WMg2CaO6 in R3 was studied in DFT (r2SCAN), where its pressure derivative of the band gap equals 4.3 meV/GPa, its theoretical ∂E_g/∂(ln V) equals -0.57 eV, its theoretical hydrostatic deformation potential of the lowest direct gap (dE/d ln V) equals -0.76 eV and its bulk modulus of elasticity equals 134 GPa. PaCe3Rb3Te8 in R-3m was studied in r²SCAN+rVV10, where its magnetic moment on the cerium atom equals 1.04 Bohr magnetons and its magnetic moment on the protactinium atom equals 1.04 Bohr magnetons. Ni5Gd in P6/mmm was studied in DFT (r2SCAN), where its shear modulus equals 76.4 GPa, its Young's modulus E equals 198 GPa, its Poisson ratio (ν) equals 0.30, its mass density equals 9.34 g/cc, its bulk modulus of elasticity equals 162 GPa and its universal anisotropy index (5G_V/G_R + K_V/K_R − 6) equals 0.12. Experiment gives Ni5Gd (P6/mmm) a density of 9.07 g/cm³ (CaCu5 type, X-ray density from lattice constants). Within DFT (r2SCAN), Ca2Pd4ZnSi3 in P-4m2 is found to have a theoretical band-gap energy of 0.00 eV. Within DFT (r2SCAN), CuBaF5 in C2/m is found to have a B/G of 1.76, a longitudinal speed of sound of 4.46 km s⁻¹, a v_t of 2.53 km s⁻¹, an average sound velocity of 2.82 km s⁻¹, a Debye temperature T_D of 352 K and a lower limit of lattice thermal conductivity of 0.93 W/m-K. FeFrSe2 in C2/c was studied in r²SCAN+rVV10 shifted to the HSE06 gap, where its theoretical absorption onset energy minus bandgap equals 0.29 eV, its threshold energy for direct absorption of 10 per micrometer equals 2.75 eV, its α at 589 nm (direct transitions only) equals 0.00 per μm and its theoretical maximum power conversion efficiency of a 0.5 μm thick solar cell from direct absorption equals 11.2 %. IrY3C4 in Immm was studied in DFT (r2SCAN), where its ħω_p equals 3.49 eV, its rms Fermi velocity ⟨v_F²⟩^(1/2) equals 4.44 ×10⁵ m/s, its ρ·λ equals 18.8 ×10⁻¹⁶ Ω m², its ω_p,min equals 2.02 eV, its max. plasma freq. equals 4.46 eV and its resistivity–mean free path product along the best axis equals 10.9 ×10⁻¹⁶ Ω m². InRh2La2 in P4/mbm was studied in DFT (r2SCAN), where its In 5s orbital occupancy per atom equals 1.2, its centre of gravity of the occupied In 5s states with respect to the Fermi energy equals -5.63 eV, its In 5p orbital occupancy per atom equals 2.0 and its centre of gravity of the occupied In 5p states with respect to the Fermi energy equals -2.08 eV. GaLa4NTe in Cmcm was studied in r²SCAN+rVV10, where its orbital-resolved DOS at E_F for Te 5p (eV⁻¹ per Te atom) equals 0.067. PaPdI6 in C2/m was studied in r²SCAN+rVV10, where its ⟨q_Bader⟩(Pd) equals 0.17 e, its ⟨q_Bader⟩(Pa) equals 2.11 e and its ⟨q_Bader⟩(I) equals -0.38 e. TlPdTb in P-62m was studied in DFT (r2SCAN), where its orbital-resolved DOS at E_F for Tb 5d (eV⁻¹ per Tb atom) equals 1.03, its orbital-resolved DOS at E_F for Pd 4d (eV⁻¹ per Pd atom) equals 0.20, its orbital-resolved DOS at E_F for Tl 6s (eV⁻¹ per Tl atom) equals 0.029 and its orbital-resolved DOS at E_F for Tl 6p (eV⁻¹ per Tl atom) equals 0.84. Within hybrid DFT (HSE06), Np2RbF11 in Ibam is found to have a theoretical direct band gap of 3.66 eV.